monoclinic NiWSe4 (P2/c) was studied in TPSS (remark: doubtful: it includes the strain energy of another functional's geometry), where its formation energy equals -0.15 eV atom⁻¹.

tetragonal TiNbAs (P4/nmm) was studied in PBEsol, where its formation energy equals -0.71 eV atom⁻¹.

Within LDA, orthorhombic Ti2AgAu5 (Cmmm) (remark: doubtful: it includes the strain energy of another functional's geometry) is found to have a formation energy of -0.29 eV atom⁻¹.

orthorhombic LaScPt2 (Amm2) was studied in PBEsol, where its formation energy equals -1.06 eV atom⁻¹.

Within r2SCAN, RuPdZnGa (Pmmm) is found to have a formation energy of -0.45 eV atom⁻¹.

cubic TaW2Ru (F-43m) was studied in LAK, where its formation energy equals -0.07 eV atom⁻¹.

BaSrBiSbO6 (Cm) was studied in LDA, where its formation energy equals -2.45 eV atom⁻¹.

Within HSE06, RaNaSF (P4/nmm) is found to have a formation energy of -2.43 eV atom⁻¹.

tetragonal ordered Hf0.5Ti1.5Ge (I4mm) was studied in HSE06, where its formation energy equals -0.66 eV atom⁻¹.

monoclinic K2H2S (C2/c) was studied in SCAN+rVV10, where its formation energy equals -0.79 eV atom⁻¹.

Within rev-vdW-DF2, triclinic ordered Mg0.5Cd0.5S (P1) (remark: doubtful: it includes the strain energy of another functional's geometry) is found to have a formation energy of -1.08 eV atom⁻¹.

monoclinic Sb2SeSTe (Cc) was studied in LDA (remark: doubtful: it relaxed to a cell whose proportions differ from the given one's by over 8%), where its formation energy equals -0.12 eV atom⁻¹.

orthorhombic CsAlH2 (Cmcm) was studied in HSE06, where its formation energy equals -0.23 eV atom⁻¹.

Within LDA, tetragonal TiGaSb (P4/nmm) is found to have a formation energy of -0.39 eV atom⁻¹.

Within vdW-DF-cx, rhombohedral C3H12GaN (R3m) (remark: doubtful: it includes the strain energy of another functional's geometry) is found to have a formation energy of -0.08 eV atom⁻¹.

Within r2SCAN, Mg3CdRh4Ge2 (Cm) is found to have a formation energy of -0.47 eV atom⁻¹.

monoclinic ordered ZnSnS1.5Se0.5 (Cm) was studied in r2SCAN, where its formation energy equals -0.61 eV atom⁻¹.

Within LDA, B5N3AsP (Amm2) (remark: doubtful: it includes the strain energy of another functional's geometry) is found to have a formation energy of -0.55 eV atom⁻¹.

Within HSE06+D3(BJ), trigonal Zr2PtS3Se3 (P3m1) is found to have a formation energy of -1.29 eV atom⁻¹.

Within PBEsol, tetragonal ordered Sr1.5Ca0.5HgGe (P-4m2) is found to have a formation energy of -0.62 eV atom⁻¹.

Within HSE06, orthorhombic Hf2Pd3Pt3 (Fmmm) is found to have a formation energy of -1.17 eV atom⁻¹.

Tl2BiOF5 (I4mm) was studied in LDA (remark: doubtful: it includes the strain energy of another functional's geometry), where its formation energy equals -1.74 eV atom⁻¹.

Within optB88-vdW, trigonal Cs2LiRhF6 (P-3m1) is found to have a formation energy of -2.75 eV atom⁻¹.

Within optB88-vdW, Ca3Sn2GeTe6 (P1) is found to have a formation energy of -1.01 eV atom⁻¹.

Within PBEsol, orthorhombic Au3Ag2 (Immm) is found to have a formation energy of -0.05 eV atom⁻¹.

Within r2SCAN, In3Al5P6Bi2 (R3m) is found to have a formation energy of -0.34 eV atom⁻¹.

Within r2SCAN+D3(BJ)-ATM, rhombohedral NaTi2BiO6 (R3) is found to have a formation energy of -2.68 eV atom⁻¹.

Within HSE06, rhombohedral Pb4GeSe3Te2 (R3m) is found to have a formation energy of -0.43 eV atom⁻¹.

Within HSE06, TiCoGe2Si2 (R3m) is found to have a formation energy of -0.22 eV atom⁻¹.

Within r2SCAN, rhombohedral V2WTa2 (R-3m) is found to have a formation energy of 0.02 eV atom⁻¹.

BaSeS (Cmcm) was studied in rev-vdW-DF2, where its formation energy equals -1.49 eV atom⁻¹.

Ru2NiAl3 (Cmmm) was studied in HSE06, where its formation energy equals -0.92 eV atom⁻¹.